{"formula": "gaseous InMe2(OCH2CF3)", "case": "name: dimethyl(2,2,2-trifluoroethoxo)indium", "xc": "G0W0@ωB97X-D3(BJ)//ωB97X-D3(BJ)", "remark": "not checked against measurements", "ionization energy of occupied level 2, counted from the highest, degenerate levels grouped [eV]": 10.1, "ionization energy of occupied level 3, counted from the highest, degenerate levels grouped [eV]": 10.4, "ionization energy of occupied level 4, counted from the highest, degenerate levels grouped [eV]": 12.5, "ionization energy of occupied level 5, counted from the highest, degenerate levels grouped [eV]": 14.1, "ionization energy of occupied level 6, counted from the highest, degenerate levels grouped [eV]": 14.2, "ionization energy of occupied level 7, counted from the highest, degenerate levels grouped [eV]": 14.3}
{"formula": "gaseous Al(NMe2)", "case": "name: (dimethylamido)aluminium", "xc": "G0W0@ωB97X-D3(BJ)//ωB97X-D3(BJ)", "remark": "not checked against measurements", "ionization energy of occupied level 2, counted from the highest, degenerate levels grouped [eV]": 8.6, "ionization energy of occupied level 3, counted from the highest, degenerate levels grouped [eV]": 12.5, "ionization energy of occupied level 4, counted from the highest, degenerate levels grouped [eV]": 13.2, "ionization energy of occupied level 5, counted from the highest, degenerate levels grouped [eV]": 14.0, "ionization energy of occupied level 6, counted from the highest, degenerate levels grouped [eV]": 15.2, "ionization energy of occupied level 7, counted from the highest, degenerate levels grouped [eV]": 15.5}
{"formula": "gaseous GaF3(PMe3)", "case": "name: trifluoro(trimethylphosphine)gallium", "xc": "G0W0@ωB97X-D3(BJ)//ωB97X-D3(BJ)", "remark": "not checked against measurements", "ionization energy of occupied level 2, counted from the highest, degenerate levels grouped [eV]": 13.2, "ionization energy of occupied level 3, counted from the highest, degenerate levels grouped [eV]": 13.5, "ionization energy of occupied level 4, counted from the highest, degenerate levels grouped [eV]": 14.0, "ionization energy of occupied level 5, counted from the highest, degenerate levels grouped [eV]": 14.3, "ionization energy of occupied level 6, counted from the highest, degenerate levels grouped [eV]": 15.1, "ionization energy of occupied level 7, counted from the highest, degenerate levels grouped [eV]": 15.6}
{"formula": "gaseous InHMe2", "case": "name: hydridodimethylindium", "xc": "G0W0@ωB97X-D3(BJ)//ωB97X-D3(BJ)", "remark": "not checked against measurements", "ionization energy of occupied level 2, counted from the highest, degenerate levels grouped [eV]": 9.9, "ionization energy of occupied level 3, counted from the highest, degenerate levels grouped [eV]": 13.8, "ionization energy of occupied level 4, counted from the highest, degenerate levels grouped [eV]": 13.8, "ionization energy of occupied level 5, counted from the highest, degenerate levels grouped [eV]": 21.6, "ionization energy of occupied level 6, counted from the highest, degenerate levels grouped [eV]": 24.1}